Relaxed structures from a DFT study of these cases:
- the Σ3 (111)[1-10] symmetric tilt grain boundary in CsCl-type RhAl; pulled along its normal at 0 K with the lateral lattice held, 28-site bicrystal 4.2 Å across at its narrowest with boundaries 12 Å apart
- a perfect crystal of CsCl-type RhAl; pulled normal to (111) at 0 K with the lateral lattice held and no shear, in its smallest cell

They can include metastable forms, forms that only their symmetry keeps from distorting, and reference structures, such as a clean host or a free molecule. Many lattices were held, and may come from another functional. Learned potentials proposed many of the starting structures, and made any amorphous part.

A periodic cell (1 Al and 1 Rh atoms), relaxed in r2SCAN with the lattice held, which leaves a tensile stress of 17.3 GPa along z:
2
Lattice="0 -2.4317 1.8227 2.1059 1.2159 1.8227 -2.1059 1.2159 1.8227" pbc="T T T"
Rh 0 0 0
Al 0 0 2.734

A periodic cell (1 Al and 1 Rh atoms), relaxed in r2SCAN with the lattice held, which leaves a tensile stress of 22.3 GPa along z:
2
Lattice="0 -2.4317 1.8742 2.1059 1.2159 1.8742 -2.1059 1.2159 1.8742" pbc="T T T"
Rh 0 0 0
Al 0 0 2.811

A periodic cell (1 Al and 1 Rh atoms), relaxed in r2SCAN with the lattice held, which leaves a tensile stress of 25.8 GPa along z:
2
Lattice="0 -2.4317 1.9258 2.1059 1.2159 1.9258 -2.1059 1.2159 1.9258" pbc="T T T"
Rh 0 0 0
Al 0 0 2.889

A periodic cell (1 Al and 1 Rh atoms), relaxed in r2SCAN with the lattice held, which leaves a tensile stress of 28.2 GPa along z:
2
Lattice="0 -2.4317 1.9774 2.1059 1.2159 1.9774 -2.1059 1.2159 1.9774" pbc="T T T"
Rh 0 0 0
Al 0 0 2.966

A periodic cell (1 Al and 1 Rh atoms), relaxed in r2SCAN with the lattice held, which leaves a tensile stress of 29.8 GPa along z:
2
Lattice="0 -2.4317 2.029 2.1059 1.2159 2.029 -2.1059 1.2159 2.029" pbc="T T T"
Rh 0 0 0
Al 0 0 3.043

A periodic cell (1 Al and 1 Rh atoms), relaxed in r2SCAN with the lattice held, which leaves a tensile stress of 30.8 GPa along z:
2
Lattice="0 -2.4317 2.0806 2.1059 1.2159 2.0806 -2.1059 1.2159 2.0806" pbc="T T T"
Rh 0 0 0
Al 0 0 3.121

A periodic cell (1 Al and 1 Rh atoms), relaxed in r2SCAN with the lattice held, which leaves a tensile stress of 31.2 GPa along z:
2
Lattice="0 -2.4317 2.1322 2.1059 1.2159 2.1322 -2.1059 1.2159 2.1322" pbc="T T T"
Rh 0 0 0
Al 0 0 3.198

A periodic cell (1 Al and 1 Rh atoms), relaxed in r2SCAN with the lattice held, which leaves a tensile stress of 31.1 GPa along z:
2
Lattice="0 -2.4317 2.2353 2.1059 1.2159 2.2353 -2.1059 1.2159 2.2353" pbc="T T T"
Rh 0 0 0
Al 0 0 3.353

A periodic cell (1 Al and 1 Rh atoms), relaxed in r2SCAN with the lattice held, which leaves a tensile stress of 30.6 GPa along z:
2
Lattice="0 -2.4317 2.2869 2.1059 1.2159 2.2869 -2.1059 1.2159 2.2869" pbc="T T T"
Rh 0 0 0
Al 0 0 3.43

A periodic cell (1 Al and 1 Rh atoms), relaxed in r2SCAN with the lattice held, which leaves a tensile stress of 30.1 GPa along z:
2
Lattice="0 -2.4317 2.3385 2.1059 1.2159 2.3385 -2.1059 1.2159 2.3385" pbc="T T T"
Rh 0 0 0
Al 0 0 3.508

A periodic cell (1 Al and 1 Rh atoms), relaxed in r2SCAN with the lattice held, which leaves a tensile stress of 31.3 GPa along z:
2
Lattice="0 -2.4317 2.1967 2.1059 1.2159 2.1967 -2.1059 1.2159 2.1967" pbc="T T T"
Rh 0 0 0
Al 0 0 3.295

A periodic cell (1 Al and 1 Rh atoms), relaxed in PBEsol with the lattice held, which leaves a tensile stress of 0.2 GPa along z:
2
Lattice="0 -2.4273 1.7164 2.1021 1.2137 1.7164 -2.1021 1.2137 1.7164" pbc="T T T"
Rh 0 0 0
Al 0 0 2.575

A periodic cell (1 Al and 1 Rh atoms), relaxed in PBEsol with the lattice held, which leaves a tensile stress of 9.9 GPa along z:
2
Lattice="0 -2.4273 1.7679 2.1021 1.2137 1.7679 -2.1021 1.2137 1.7679" pbc="T T T"
Rh 0 0 0
Al 0 0 2.652

A periodic cell (1 Al and 1 Rh atoms), relaxed in PBEsol with the lattice held, which leaves a tensile stress of 16.9 GPa along z:
2
Lattice="0 -2.4273 1.8194 2.1021 1.2137 1.8194 -2.1021 1.2137 1.8194" pbc="T T T"
Rh 0 0 0
Al 0 0 2.729

A periodic cell (1 Al and 1 Rh atoms), relaxed in PBEsol with the lattice held, which leaves a tensile stress of 21.7 GPa along z:
2
Lattice="0 -2.4273 1.8709 2.1021 1.2137 1.8709 -2.1021 1.2137 1.8709" pbc="T T T"
Rh 0 0 0
Al 0 0 2.806

A periodic cell (1 Al and 1 Rh atoms), relaxed in PBEsol with the lattice held, which leaves a tensile stress of 25.1 GPa along z:
2
Lattice="0 -2.4273 1.9224 2.1021 1.2137 1.9224 -2.1021 1.2137 1.9224" pbc="T T T"
Rh 0 0 0
Al 0 0 2.884

A periodic cell (1 Al and 1 Rh atoms), relaxed in PBEsol with the lattice held, which leaves a tensile stress of 27.3 GPa along z:
2
Lattice="0 -2.4273 1.9739 2.1021 1.2137 1.9739 -2.1021 1.2137 1.9739" pbc="T T T"
Rh 0 0 0
Al 0 0 2.961

A periodic cell (1 Al and 1 Rh atoms), relaxed in PBEsol with the lattice held, which leaves a tensile stress of 28.9 GPa along z:
2
Lattice="0 -2.4273 2.0253 2.1021 1.2137 2.0253 -2.1021 1.2137 2.0253" pbc="T T T"
Rh 0 0 0
Al 0 0 3.038

A periodic cell (1 Al and 1 Rh atoms), relaxed in PBEsol with the lattice held, which leaves a tensile stress of 29.8 GPa along z:
2
Lattice="0 -2.4273 2.0768 2.1021 1.2137 2.0768 -2.1021 1.2137 2.0768" pbc="T T T"
Rh 0 0 0
Al 0 0 3.115

A periodic cell (1 Al and 1 Rh atoms), relaxed in PBEsol with the lattice held, which leaves a tensile stress of 30.3 GPa along z:
2
Lattice="0 -2.4273 2.1283 2.1021 1.2137 2.1283 -2.1021 1.2137 2.1283" pbc="T T T"
Rh 0 0 0
Al 0 0 3.192

A periodic cell (1 Al and 1 Rh atoms), relaxed in PBEsol with the lattice held, which leaves a tensile stress of 30.3 GPa along z:
2
Lattice="0 -2.4273 2.2313 2.1021 1.2137 2.2313 -2.1021 1.2137 2.2313" pbc="T T T"
Rh 0 0 0
Al 0 0 3.347

A periodic cell (1 Al and 1 Rh atoms), relaxed in PBEsol with the lattice held, which leaves a tensile stress of 30.0 GPa along z:
2
Lattice="0 -2.4273 2.2828 2.1021 1.2137 2.2828 -2.1021 1.2137 2.2828" pbc="T T T"
Rh 0 0 0
Al 0 0 3.424

A periodic cell (1 Al and 1 Rh atoms), relaxed in PBEsol with the lattice held, which leaves a tensile stress of 29.7 GPa along z:
2
Lattice="0 -2.4273 2.3343 2.1021 1.2137 2.3343 -2.1021 1.2137 2.3343" pbc="T T T"
Rh 0 0 0
Al 0 0 3.501
